First-principles data

* MnCuZn6 in P4/mmm, #123, under biaxial strain of +2% in the (001) plane, other dimensions fixed: HSE06 theoretical band gap 0.00 eV
* MgTaRh2 in I4/mmm, #139: PBEsol theoretical band gap 0.00 eV
* La2Zr2O7 in C2/m, #12: evGW0@r²SCAN theoretical band gap 5.79 eV
* Mg2ScZrAu2Cu2 in P-4m2, #115, at the lattice parameters of Mg2ScZrAu2Ag2: vdW-DF3-opt2 theoretical band gap 0.00 eV
* FeCoSn2Si2 in C2, #5: WC theoretical band gap 0.00 eV
* ZnPbP2 in P-4m2, on the lattice of ZnSnP2: LC-ωPBE (remark: doubtful) theoretical band gap 4.61 eV
* Na3As-type Na3Sb: GW (G0W0@HSE06) theoretical band gap 1.41 eV [measured: band gap = 1.1 eV (α)]
* Au3Cu in I4/mmm, #139, under biaxial strain of +2.4% in the (100) plane: LDA theoretical band gap 0.00 eV [measured: unstrained Au3Cu (ordered L1_2, Pm-3m): band gap = 0 eV (metallic, no gap)]
* B2NP in P-4m2, #115, under biaxial strain of -3% in the (110) plane: r²SCAN+D3(BJ) theoretical band gap 1.19 eV
* half-Heusler ZrCoBi: evGW0@r²SCAN theoretical band gap 1.20 eV
* SrCa2LaNi in P4/mmm, #123, under biaxial strain of -0.75% in the (100) plane: vdW-DF-cx theoretical band gap 0.00 eV
* Sn4S6TeSe in P1, #1: optB88-vdW theoretical band gap 0.40 eV
* Lu2CCl2 in R-3m, at 3 GPa: optB88-vdW theoretical band gap 0.86 eV
* Ag2GaBSSe3 in P1, #1, under biaxial strain of +2% in the (001) plane: HSE06 theoretical band gap 2.14 eV
* NiSi2 in Fm-3m, -2.25% biaxial strain in the (110) plane: HISS theoretical band gap 0.00 eV
* BaLa2SnO6 in R3, #146: HSEsol+SOC theoretical band gap 4.79 eV